A (10-10)-oriented surface of wurtzite gallium mononitride (11.0 Å film) was studied in HSE06@PBE, where its VBM depth below vacuum equals 6.53 eV. Experimentally, GaN (P63mc) has an ionisation energy of 7.5 eV (p-type; sum of electron affinity and band gap).

A (11-20)-oriented surface of wurtzite indium mononitride (3.6 Å film) was studied in PW91, where its VBM depth below vacuum equals 5.53 eV.

The (110) surface of HfTiO4 in I41md (7.1 Å film) was studied in PBEsol+U, where its VBM depth below vacuum equals 7.61 eV.

Within PBEsol, a (100)-oriented surface of Ca4P2O in I4/mmm (8.9 Å film) is found to have a VBM depth below vacuum of 2.94 eV.

Within HSEsol, a (11-20)-oriented surface of wurtzite boron monophosphide (4.7 Å film) is found to have a VBM depth below vacuum of 6.20 eV.

A (11-20)-oriented surface of ordered Ga0.5Al0.5Sb in R3m (8.7 Å film) was studied in PBE+D3(BJ), where its VBM depth below vacuum equals 4.67 eV.

A (100)-oriented surface of titanium(IV) oxide-II in Pbcn (4.5 Å film) was studied in LDA, where its VBM depth below vacuum equals 8.16 eV. Experimentally, TiO2 (anatase, I41/amd) has an ionisation energy of 7.3 eV (valence band maximum relative to vacuum).

A (11-20)-oriented surface of GeSi2C2Sn in P3m1 (5.2 Å film) was studied in PBE, where its VBM depth below vacuum equals 4.40 eV.